First-principles data

Sr$_{7}$La (space group Fm$\bar{3}$m) / DFT-r2SCAN (remark: metallic, and in good metals electrons carry most of the heat) / ratio of bulk modulus to shear modulus: 1.65 / speed of sound (longitudinal): 2.92 km s⁻¹ / transverse wave speed c$_{T}$: 1.69 km s⁻¹ / average sound velocity: 1.88 km s⁻¹ / Debye temperature θ$_{D}$: 147 K / minimal lattice thermal conductivity (k$_{min}$): 0.24 W/(m·K)
Sc$_{4}$CoIr$_{2}$Zn (space group R$\bar{3}$m) / DFT-r2SCAN / Sc 3d partial density of states at the Fermi level per eV per Sc atom: 0.30 / Co 3d partial density of states at the Fermi level per eV per Co atom: 0.21 / Ir 5d partial density of states at the Fermi level per eV per Ir atom: 0.23 / Zn 3d partial density of states at the Fermi level per eV per Zn atom: 0.012
BaSrPd$_{2}$As$_{4}$ (space group Amm2) / DFT-r2SCAN / imaginary part of the interband dielectric function at 0.5 eV: 62 / imaginary part of the interband dielectric function at 0.75 eV: 37 / imaginary part of the interband dielectric function at 1 eV: 23 / imaginary part of the interband dielectric function at 1.25 eV: 16 / imaginary part of the interband dielectric function at 1.5 eV: 12 / imaginary part of the interband dielectric function at 2 eV: 8.9
Li$_{4}$Ge$_{3}$SiO$_{10}$ (space group P1) / DFT-r2SCAN / single-crystal elastic constant C24: 0.8 GPa / single-crystal elastic constant C25: -0.6 GPa / single-crystal elastic constant C26: -0.4 GPa / single-crystal elastic constant C34: 0.0 GPa / single-crystal elastic constant C35: -1.3 GPa / single-crystal elastic constant C36: 0.0 GPa
YPdZn$_{4}$ (space group Cmcm) / DFT-r2SCAN / spectral width of the indefinite-permittivity range: 0.00 eV / absorptive part ε$_{2}$ of the interband dielectric function averaged from 800 to 2500 nm: 54
V$_{6}$FeCo (space group Pm$\bar{3}$) / DFT-r2SCAN / largest sphere-integrated spin magnetic moment: 1.53 μB
BaMg$_{2}$Au$_{3}$ (space group Cmcm) / DFT-r2SCAN / Ba 5d partial density of states at the Fermi level per eV per Ba atom: 0.82 / Au 5d partial density of states at the Fermi level per eV per Au atom: 0.043
triclinic MnC₁₂N₄H₈Se₂Cl₂ (space group P1̄) / r²SCAN+rVV10 shifted to the HSE06 gap / calculated absorption onset energy minus bandgap: 0.01 eV / threshold energy for direct absorption of 10 per micrometer: 3.57 eV / coefficient of direct absorption for 589 nm light: 0.00 per μm / ideal solar cell efficiency for a 0.5 μm thick absorber with direct absorption only: 6.4 %
Sc2Ru4Al3 (space group P-3m1) / DFT-r2SCAN / reflectivity for light of wavelength 450 nm: 46 % / reflectivity for light of wavelength 550 nm: 48 % / reflectivity for light of wavelength 633 nm: 56 % / reflectivity for light of wavelength 650 nm: 57 %
Y$_{2}$BiAs (space group R$\bar{3}$m) / r²SCAN+rVV10 / 4d orbital population per Y atom (occupied states): 1.9 / 6s orbital population per Bi atom (occupied states): 1.6 / Bi 6s-band center vs. E$_{F}$ (occupied states): -10.65 eV / 6p orbital population per Bi atom (occupied states): 3.8 / Bi 6p-band center vs. E$_{F}$ (occupied states): -2.08 eV / 4s orbital population per As atom (occupied states): 1.5
Ga$_{2}$(TeO$_{3}$)$_{3}$·3H$_{2}$O (space group R3c) / r²SCAN shifted to the HSE06 gap / ordinary index n$_{o}$ at 589 nm (E ⊥ c): 1.89 / refractive index along the c axis at 589 nm: 1.97
Ta$_{2}$Ge (space group Pnma) / DFT-r2SCAN / single-crystal elastic constant C11: 358 GPa / single-crystal elastic constant C12: 185 GPa / single-crystal elastic constant C13: 106 GPa / single-crystal elastic constant C22: 287 GPa / single-crystal elastic constant C23: 143 GPa / single-crystal elastic constant C33: 376 GPa